A (010) slab of PtPdSi<sub>2</sub> (space group P2<sub>1</sub>/m) (film thickness 5.3 Å) was studied in r²SCAN, where its mean density of states in a window of roughly ±0.2 eV centred on E<sub>F</sub> equals 0.366 states/eV per atom.

Within GGA-PBEsol, B2 NiMn is found to have a mean density of states in a window of roughly ±0.2 eV centred on E<sub>F</sub> of 0.800 states/eV per atom, a spin polarization around the Fermi energy of -63.23 % and a maximum local spin moment of 3.323 μ_B.

A (001) slab of chromium monotelluride (CrTe) (space group Fm-3m) (film thickness 14.3 Å) was studied in r²SCAN+rVV10, where its mean density of states in a window of roughly ±0.2 eV centred on E<sub>F</sub> equals 0.458 states/eV per atom, its spin polarization around the Fermi energy equals 100 % and its maximum local spin moment equals 4.014 μ_B.

C11b NbSi2 (space group I4/mmm) was studied in GGA-PBEsol, where its mean density of states in a window of roughly ±0.2 eV centred on E<sub>F</sub> equals 0.313 states/eV per atom and its mean carrier speed at the Fermi energy equals 6.719 10⁵ m/s.

A (001) slab of C49 hafnium disilicide (space group Cmcm) (film thickness 9.1 Å) was studied in GGA-PBE, where its mean density of states in a window of roughly ±0.2 eV centred on E<sub>F</sub> equals 0.351 states/eV per atom.

A (010) slab of MoMn (space group Cmmm) (film thickness 4.2 Å) was studied in GGA-PBEsol, where its mean density of states in a window of roughly ±0.2 eV centred on E<sub>F</sub> equals 1.422 states/eV per atom, its spin polarization around the Fermi energy equals 3.71 % and its maximum local spin moment equals 1.244 μ_B.

A (001) slab of AgFeAs (space group P4/nmm) (film thickness 12.0 Å) was studied in r²SCAN (remark: doubtful), where its mean density of states in a window of roughly ±0.2 eV centred on E<sub>F</sub> equals 0.443 states/eV per atom.

Within DFT-LDA, a (010) slab of ordered Sn<sub>0.5</sub>Ge<sub>0.25</sub>Si<sub>0.25</sub> (space group Cm) (film thickness 11.0 Å) (remark: doubtful) is found to have a mean density of states in a window of roughly ±0.2 eV centred on E<sub>F</sub> of 0.355 states/eV per atom.

Within GGA-PBEsol, the (001) surface of Sr2CuO3 (space group Immm) (19.1 Å film) (remark: doubtful) is found to have a mean density of states in a window of roughly ±0.2 eV centred on E<sub>F</sub> of 0.120 states/eV per atom.

rammelsbergite (nickel diarsenide) (space group Pnnm) was studied in GGA-PBE, where its mean density of states in a window of roughly ±0.2 eV centred on E<sub>F</sub> equals 0.406 states/eV per atom.

Within r²SCAN, a (111) slab of fcc cobalt (film thickness 4.1 Å) is found to have a mean density of states in a window of roughly ±0.2 eV centred on E<sub>F</sub> of 0.578 states/eV per atom, a spin polarization around the Fermi energy of -54.09 % and a maximum local spin moment of 2.008 μ_B.

A (110) slab of TiTaRu<sub>2</sub> (space group Fm-3m) (film thickness 4.4 Å) was studied in GGA-PBEsol (remark: doubtful), where its mean density of states in a window of roughly ±0.2 eV centred on E<sub>F</sub> equals 0.808 states/eV per atom.

Within DFT-LDA, the (100) surface of Ni2GaAs (space group Pmn21) (6.9 Å film) is found to have a mean density of states in a window of roughly ±0.2 eV centred on E<sub>F</sub> of 0.540 states/eV per atom.

Within DFT-LDA, a (001) slab of MnP-type nickel germanide (film thickness 8.5 Å) (remark: doubtful) is found to have a mean density of states in a window of roughly ±0.2 eV centred on E<sub>F</sub> of 0.480 states/eV per atom.

Within r²SCAN, TiCrC2 (space group R-3m) is found to have a mean density of states in a window of roughly ±0.2 eV centred on E<sub>F</sub> of 0.453 states/eV per atom and a mean carrier speed at the Fermi energy of 3.061 10⁵ m/s.

The (110) surface of NbO (space group Pm-3m) (7.9 Å film) was studied in GGA-PBEsol, where its mean density of states in a window of roughly ±0.2 eV centred on E<sub>F</sub> equals 0.686 states/eV per atom.

A two-dimensional crystal of WReSe<sub>4</sub> (space group Cm) (N = 2 layers) was studied in PBE+SOC, where its mean density of states in a window of roughly ±0.2 eV centred on E<sub>F</sub> equals 0.395 states/eV per atom.

A (10-10) thin film of zirconium nitride (ZrN) (with a thickness of about 8 Å) was studied in GGA-PBE, where its mean density of states in a window of roughly ±0.2 eV centred on E<sub>F</sub> equals 0.388 states/eV per atom.

A (001) slab of bct indium (film thickness 4.6 Å) was studied in GGA-PBEsol (remark: doubtful), where its mean density of states in a window of roughly ±0.2 eV centred on E<sub>F</sub> equals 0.811 states/eV per atom.

Within GGA-PBE, a (10-10) slab of TiAlC<sub>2</sub> (space group R-3m) (film thickness 3.6 Å) is found to have a mean density of states in a window of roughly ±0.2 eV centred on E<sub>F</sub> of 0.421 states/eV per atom.

Within GGA-PBE, a (001) slab of rock salt hafnium carbide (film thickness 9.2 Å) is found to have a mean density of states in a window of roughly ±0.2 eV centred on E<sub>F</sub> of 0.147 states/eV per atom.

Within GGA-PBE, ZrNbBSi (space group R3m) is found to have a mean density of states in a window of roughly ±0.2 eV centred on E<sub>F</sub> of 0.376 states/eV per atom and a mean carrier speed at the Fermi energy of 3.854 10⁵ m/s.

A (001) slab of face-centered cubic palladium (film thickness 17.6 Å) was studied in r²SCAN, where its mean density of states in a window of roughly ±0.2 eV centred on E<sub>F</sub> equals 2.011 states/eV per atom.

Within r²SCAN+rVV10, a (10-10) slab of molybdenum mononitride (MoN) (space group P6<sub>3</sub>/mmc) (film thickness 12.4 Å) is found to have a mean density of states in a window of roughly ±0.2 eV centred on E<sub>F</sub> of 0.500 states/eV per atom.

A (010) slab of TiPtSi<sub>2</sub> (space group Pmn2<sub>1</sub>) (film thickness 16.4 Å) was studied in r²SCAN, where its mean density of states in a window of roughly ±0.2 eV centred on E<sub>F</sub> equals 0.424 states/eV per atom.

Within GGA-PBE, a (010) slab of ordered NiGe<sub>0.5</sub>Si<sub>0.5</sub> (space group Pmc2<sub>1</sub>) (film thickness 11.5 Å) is found to have a mean density of states in a window of roughly ±0.2 eV centred on E<sub>F</sub> of 0.532 states/eV per atom.

PtCuSn<sub>2</sub> (space group Pnnm) was studied in DFT-LDA, where its mean density of states in a window of roughly ±0.2 eV centred on E<sub>F</sub> equals 0.365 states/eV per atom.

Within GGA-PBEsol, a (101) slab of HfWO<sub>4</sub> (space group P4/mmm) (film thickness 8.6 Å) is found to have a mean density of states in a window of roughly ±0.2 eV centred on E<sub>F</sub> of 0.537 states/eV per atom.

Within GGA-PBE, a (100) slab of gallium antimonide (GaSb) (space group I-4m2) (film thickness 13.9 Å) is found to have a mean density of states in a window of roughly ±0.2 eV centred on E<sub>F</sub> of 0.445 states/eV per atom.

A (010) slab of Mo<sub>3</sub>Al (space group Immm) (film thickness 8.8 Å) was studied in revPBE, where its mean density of states in a window of roughly ±0.2 eV centred on E<sub>F</sub> equals 0.877 states/eV per atom.

Within PW91, a (10-10) slab of epsilon-tantalum nitride (space group P-62m) (film thickness 10.6 Å) is found to have a mean density of states in a window of roughly ±0.2 eV centred on E<sub>F</sub> of 0.428 states/eV per atom.

A (001) slab of CoNiAl<sub>2</sub> (space group P2<sub>1</sub>) (film thickness 9.1 Å) was studied in r²SCAN, where its mean density of states in a window of roughly ±0.2 eV centred on E<sub>F</sub> equals 0.580 states/eV per atom.